First-principles data

Within rev-vdW-DF2, Al(MeCp)(CH3) adsorbed on Al/Sc-terminated Al3Sc(111) (remark: this method missed its lab check) is found to have a formation energy relative to Al(s), CH$_4$(g) and H$_2$(g) of 5.78 eV. Within transition-state theory on RPBE//r2SCAN+rVV10, the reaction PH2* → PH* + H* (decomposition of an adsorbed fragment; the group's H moves to a surface Ge atom that is two bonds from its site, and its P atom bonds to a surface Ge atom that is two bonds from its site) at the two atoms of one dimer (Ge-PH2 and Ge-H) on otherwise clean Si(001)-(2×1) with a Ge top layer (2.36 nm² cell) (remark: r2SCAN+rVV10 missed its lab check on barriers; a spin crossing wasn't calculated; a state with two lone dangling bonds may have a lower, spin-polarized form) is found to have a log10 of k in 1/s for the activated step at a temperature of 400 °C of 3.0, a log10 of k in 1/s for the activated step at a temperature of 600 °C of 5.2, a log10 of k in 1/s for the activated step at a temperature of 800 °C of 6.6 and a log10 of k in 1/s for the activated step at a temperature of 1000 °C of 7.6. Within optB88-vdW//r2SCAN+rVV10, the reaction O-[C6H11]* + Ru(EtCp)2 → O-Ru(EtCp)* + [C6H11]EtCp (Ru(EtCp)2 = bis(ethylcyclopentadienyl)ruthenium) at a full inhibitor layer of 3-hexyne (bound by hexyne + H* → C6H11*; 2.7 per nm²) on amorphous TiO$_2$ with 4.1 OH per 100 Å² of surface (1.46 nm² cell) (remark: not checked against measurements; one patch of a glass that a learned potential made; the separated products may be too high) is found to have a reaction energy including product desorption, relative to the separated reactants of 1.81 eV. a 6-atom Co cluster on bare distorted cubic TaN(100) (unreacted with the surface) was studied in DFT-PBEsol (remark: the same calculation in r2SCAN+rVV10 missed its lab check; the program warned about an electronic state; a soft, vacancy-free slab, unlike the real crystal; the flat form isn't level), where its energy of the heaped or upright form less the flat-lying form equals 0.01 eV. Within r2SCAN+rVV10, the reaction C2H5O* + H2 → C2H6O + H* at a full inhibitor layer of iodoethane (bound by EtI + H* → C2H5* + HI; 4.5 per nm²) on amorphous Al$_2$O$_3$ with 7.2 OH per 100 Å² of surface (1.11 nm² cell) (remark: one patch of a glass that a learned potential made; the slab has a lower form) is found to have a transition-state Bader charge of the reacting O atom of -1.29 e. Within HISS, a-In-Ga-Zn-O (In:Ga:Zn = 5:1:6) containing an O_i defect (at a site where it rests at charge 0 as a peroxide ion, with O bonded to Zn at 2.15 Å, In at 2.26 Å, Zn at 2.45 Å, and O bonded to Zn at 2.01 Å, In at 2.23 Å, Ga at 2.32 Å) (remark: a learned potential made the glass; not checked against measurements, and a related check on crystals missed; a single hole may be bound too weakly; one site in one model; includes a lasting rearrangement of the glass) is found to have an effective Hubbard correlation energy U of the defect of -1.84 eV. Within HSE06 on r2SCAN geometries, an In atom (bonded to 5 O; 3.77 Å from the defect) at interstitial H (charge -1; as a hydroxyl; nearest metals Zn at 2.3 Å, In at 2.5 Å, In at 2.6 Å, In at 3.0 Å and Ga at 3.5 Å) in amorphous InGaZnO4 of low density (5.53 g/cm³) (remark: such values missed their lab check, which had only other elements; a learned potential made the glass; metals trap two of the electrons, and in HSE06 such forms are almost never as stable as charge +1; includes a lasting rearrangement of the glass) is found to have a quadrupole coupling constant C_Q of ¹¹⁵In of 340 MHz. The reaction O-H* + GaMe3 → O-GaMe2* + CH4 (first ligand exchange) on hydroxylated monoclinic HfO2(001), with 7.6 bridging OH per nm² (1.06 nm² cell) was studied in r2SCAN+rVV10 (remark: this method missed its lab check on barriers), where its E$_{act}$ (adsorbed reactants → TS) equals 0.61 eV, its transition state energy E$_{TS}$ referenced to the non-interacting reactants equals -0.60 eV, its reverse barrier height measured from the adsorbed product state equals 0.85 eV and its overall activation energy (maximum energy increase from any state to any later state, including desorption) equals 0.61 eV. A C atom (in C5MoO5; bonded to O and Mo, and to 3 W of the surface; C-O 1.39 Å, C-Mo 2.22 Å, C-surface W 2.12 to 2.23 Å) of the adsorbed product of the step Mo(CO)6 → Mo(CO)5* + CO* on bare W(110) (coverage 0.88 per nm²) was studied in PBEsol ΔSCF on r2SCAN+rVV10 geometries (remark: not checked against measurements; the product may have lower forms), where its chemical shift ΔE$_b$ of the C 1s photoelectron line after adding the work function of the surface without adsorbates, taking C attached to O and Mo in gas-phase Mo hexacarbonyl as zero equals -3.98 eV. the gas-phase abstraction Ir(EtCp)(cod) + H → Ir(cyclo[C(CH2CH2)CHCHCHCH])(cod) + H2 (cod: 1,5-cyclooctadiene) was studied in PW6B95-D3(BJ)//ωB97X-D3(BJ) (remark: the same calculation in ωB97M-V missed its lab check on transition metals' reaction enthalpies), where its 298 K reaction enthalpy equals -10.4 kJ/mol. Within r2SCAN-D4//ωB97X-D3(BJ), the gas-phase dissociative electron attachment e⁻ + GeMeF2 → GeMeF + F⁻ (remark: not checked against measurements) is found to have a 0 K thermochemical threshold energy of 0.78 eV. the oxidative addition Co(CO)$_3$(g) + HI(g) → CoHI(CO)$_3$(g) was studied in ωB97X-D3(BJ), where its atomic charge of Co in the first reactant from Hirshfeld population analysis equals 0.06 e, its I–H interatomic distance for the bond undergoing reaction in the second reactant equals 1.61 Å, its second-reactant Mayer bond order for the I–H bond that undergoes reaction equals 0.99 and its net atomic charge of I in the second reactant from Hirshfeld analysis equals -0.06 e.